Simulation summary

[DFT (LDA)] β-Ge3N4 (remark: doubtful: it includes the strain energy of another functional's geometry): E_f = -0.4 eV per atom [measured: Ge3N4 (phase not stated): formation enthalpy = -68.2 kJ/mol (298 K)]
[revPBE+D3(BJ)] B1 InN: E_f = 0.2 eV per atom [measured: InN (P63mc): formation enthalpy = -4.8 kcal/mol, or -0.104 eV/atom (298 K)]